DFT results

Calculations on I on Se's site in Ge4Se3S [P-1] (an ordered alloy, on the 2i site with 3 Ge neighbours at a mean 2.57 Å) with HSE06 hybrid DFT yield a nearest-neighbor I-Ge distance (charge state +1) of 2.83 angstrom, an iodine displacement from the lattice site in the +1 charge state of 0.02 angstrom, a nearest-neighbor I-Ge distance (charge state -1) of 2.95 angstrom and an iodine displacement from the lattice site in the -1 charge state of 0.11 angstrom.